According to r2SCAN + T-matrix and Boltzmann transport, a Pt atom occupying a Si lattice site (Pt_Si) in 4H-SiC (4H, hexagonal silicon site, +2 charge state, electron-phonon scattering neglected, isotropic average) (remark: this method missed its lab check on dopants that give free carriers; the defect's scattering is probably a little low) has a lattice thermal conductivity at 300 K (1e17 defects/cm³) of 423 W/(m K), a lattice thermal conductivity at 300 K (1e18 defects/cm³) of 393 W/(m K), a lattice thermal conductivity at 300 K (1e19 defects/cm³) of 298 W/(m K) and a lattice thermal conductivity at 300 K (1e20 defects/cm³) of 136 W/(m K). According to r2SCAN + T-matrix and Boltzmann transport, a Sr atom occupying an Al lattice site (Sr_Al) in wurtzite AlN in P63mc (direction-averaged, q = -1, n_def = 1e20 cm⁻³, carrier-phonon scattering not included) (remark: this method missed its lab check on dopants that give free carriers) has a lattice thermal conductivity at 300 K (with only the defect's mass change) of 166 W/(m K). According to HSE06 (partly with r2SCAN force constants) + T-matrix and Boltzmann transport, Y at a substitutional site (Y_C) in diamond (C) (N_defect = 1e20 cm^-3, charge state -1, free-carrier scattering omitted) (remark: the same calculation in r2SCAN missed its lab check on dopants that give free carriers; from a small supercell, whose images affect the defect strongly) has a lattice thermal conductivity at 300 K (free paths limited by boundaries to 20 nm) of 60.7 W/(m K), a lattice thermal conductivity at 300 K (free paths limited by boundaries to 100 nm) of 156 W/(m K) and a lattice thermal conductivity at 300 K (free paths limited by boundaries to 1000 nm) of 284 W/(m K). At the PBEsol (partly with r2SCAN force constants) + T-matrix and Boltzmann transport level, a Cu interstitial (Cu_i) in zinc blende GaAs (N_defect = 1e20 cm^-3, charge state +1, free-carrier scattering omitted) (remark: the same calculation in r2SCAN missed its lab check on dopants that give free carriers; the defect's scattering is probably a little low; rough, as an atom is too loosely held to be harmonic; rough, as it relaxed to another structure than r2SCAN's; that move may be an artifact of one k-point) shows a lattice thermal conductivity at 300 K (with only the defect's force-constant change, as if it had no mass) of 20.7 W/(m K). At the PBEsol (partly with r2SCAN force constants) + T-matrix and Boltzmann transport level, a Mg atom occupying an Al lattice site (Mg_Al) in corundum (Al2O3) (direction-averaged, q = -1, n_def = 1e20 cm⁻³, carrier-phonon scattering not included) (remark: the same calculation in r2SCAN missed its lab check on dopants that give free carriers; the defect's scattering is probably a little low) shows a lattice thermal conductivity at 300 K (with only the defect's force-constant change) of 35.0 W/(m K). At the r2SCAN + T-matrix and Boltzmann transport level, Fe at a substitutional site (Fe_Si) in diamond cubic Si (charge state -1, 1 unpaired electron, free-carrier scattering neglected, defect concentration 1 × 10²⁰ cm⁻³) (remark: this method missed its lab check on dopants that give free carriers; leaves out scattering by the defect's spin or reorientation; rough, as its electronic state depends on the k-points) shows a lattice thermal conductivity at 300 K (with only the defect's mass change) of 124 W/(m K) and a lattice thermal conductivity at 300 K (with only the defect's force-constant change) of 47.0 W/(m K). At the PBEsol (partly with r2SCAN force constants) + T-matrix and Boltzmann transport level, the Ga vacancy in 3C-GaP (q = -3, without phonon-carrier scattering) (remark: the same calculation in r2SCAN missed its lab check on dopants that give free carriers; the defect's scattering is probably a little low; the change in the bonds probably reaches beyond the atoms calculated; from a small supercell, whose images affect the defect strongly; a lower structure may have been missed; this charge state may not be the stable one) shows a lattice thermal conductivity at 300 K (1e17 defects/cm³) of 96.3 W/(m K), a lattice thermal conductivity at 300 K (1e18 defects/cm³) of 90.8 W/(m K), a lattice thermal conductivity at 300 K (1e19 defects/cm³) of 64.3 W/(m K), a lattice thermal conductivity at 300 K (1e20 defects/cm³) of 27.5 W/(m K) and a lattice thermal conductivity at 300 K (1e21 defects/cm³) of 9.73 W/(m K). At the r2SCAN + T-matrix and Boltzmann transport level, a N atom occupying an O lattice site (N_O) in β-Ga2O3 (3-fold O site (2 tetrahedral Ga neighbors), q = -1, without phonon–carrier scattering, n_def = 1e20 cm⁻³, cell with b < c < a) (remark: this method missed its lab check on dopants that give free carriers; the defect's scattering is probably a little low) shows a lattice thermal conductivity at 300 K (along a) of 13.9 W/(m K), a lattice thermal conductivity at 300 K (along b) of 22.5 W/(m K) and a lattice thermal conductivity at 300 K (perpendicular to a and b) of 17.9 W/(m K). According to r2SCAN + T-matrix and Boltzmann transport, a B atom occupying a P lattice site (B_P) in ZB InP (N_defect = 1e20 cm^-3, charge state -2, free-carrier scattering omitted) (remark: this method missed its lab check on dopants that give free carriers; the defect's scattering is probably a little low) has a lattice thermal conductivity at 300 K (free paths limited by boundaries to 20 nm) of 4.05 W/(m K), a lattice thermal conductivity at 300 K (free paths limited by boundaries to 100 nm) of 9.76 W/(m K) and a lattice thermal conductivity at 300 K (free paths limited by boundaries to 1000 nm) of 22.5 W/(m K). At the PBEsol (partly with r2SCAN force constants) + T-matrix and Boltzmann transport level, a Ta atom occupying an In lattice site (Ta_In) in ZnInGaO4 (zinc indium gallium oxide) in R3m (ordered approximant, 1e20 defects/cc, each with charge +2, excl. free-carrier scattering, directional avg.) (remark: the same calculation in r2SCAN missed its lab check on dopants that give free carriers; the defect's scattering is probably a little low; the real, disordered material conducts heat much less well) shows a lattice thermal conductivity at 300 K (with only the defect's force-constant change) of 19.5 W/(m K). According to r2SCAN + T-matrix and Boltzmann transport, Fe on B's site in BN in F-43m (charge +1, no free-carrier scattering, 1e20 defects/cm³) (remark: this method missed its lab check on dopants that give free carriers; the defect's scattering is probably a little low) has a lattice thermal conductivity at 300 K (free paths limited by boundaries to 20 nm) of 56.7 W/(m K), a lattice thermal conductivity at 300 K (free paths limited by boundaries to 100 nm) of 137 W/(m K) and a lattice thermal conductivity at 300 K (free paths limited by boundaries to 1000 nm) of 237 W/(m K). At the PBEsol (partly with r2SCAN force constants) + T-matrix and Boltzmann transport level, a P interstitial (P_i) in MgO (magnesium oxide) in Fm-3m (N_defect = 1e20 cm^-3, charge state +3, free-carrier scattering omitted) (remark: the same calculation in r2SCAN missed its lab check on dopants that give free carriers; the defect's scattering is probably a little low) shows a lattice thermal conductivity at 300 K (free paths limited by boundaries to 20 nm) of 12.8 W/(m K), a lattice thermal conductivity at 300 K (free paths limited by boundaries to 100 nm) of 17.8 W/(m K) and a lattice thermal conductivity at 300 K (free paths limited by boundaries to 1000 nm) of 23.0 W/(m K). At the PBEsol (partly with r2SCAN force constants) + T-matrix and Boltzmann transport level, a F atom occupying an O lattice site (F_O) in bixbyite In2O3 (N_defect = 1e20 cm^-3, charge state +1, free-carrier scattering omitted) (remark: the same calculation in r2SCAN missed its lab check on dopants that give free carriers; the change in the bonds probably reaches beyond the atoms calculated) shows a lattice thermal conductivity at 300 K (with only the defect's mass change) of 12.8 W/(m K). According to HSE06 (partly with r2SCAN force constants) + T-matrix and Boltzmann transport, a P atom occupying a Si lattice site (P_Si) in beta-Si3N4 (N_defect = 1e20 cm^-3, charge state +1, free-carrier scattering omitted) (remark: the same calculation in r2SCAN missed its lab check on dopants that give free carriers; the defect's scattering is probably a little low; this method makes the pure crystal's conductivity far too high) has a lattice thermal conductivity at 300 K (perpendicular to c) of 131 W/(m K) and a lattice thermal conductivity at 300 K (along c) of 298 W/(m K). At the PBEsol (partly with r2SCAN force constants) + T-matrix and Boltzmann transport level, a Fe atom occupying a B lattice site (Fe_B) in cubic BAs in F-43m (N_defect = 1e20 cm^-3, charge state +1, free-carrier scattering omitted) (remark: the same calculation in r2SCAN missed its lab check on dopants that give free carriers; from a small supercell, whose images affect the defect strongly) shows a lattice thermal conductivity at 300 K (with only the defect's mass change) of 323 W/(m K) and a lattice thermal conductivity at 300 K (with only the defect's force-constant change) of 193 W/(m K).